An In atom (bonded to 5 O; to 6 O without the defect; 2.51 Å from the defect) at an O vacancy holding one H (charge +1; as H on metal; the missing O was bonded to 4 In; nearest metals In at 2.2 Å, In at 2.3 Å, In at 2.5 Å, In at 2.5 Å and Ga at 3.5 Å) in amorphous InGaZnO4 of low density (5.53 g/cm³) was studied in r2SCAN (remark: not checked against measurements; a learned potential made the glass; without the cell's charged background, about 0.2 eV higher per unit of positive charge; with the core hole its sign may differ), where its initial-state In 1s core-level binding energy shift relative to the In average in the defect-free film equals 0.19 eV and its In 1s binding energy shift in the initial-state approximation, relative to the same atom without the defect equals 0.27 eV.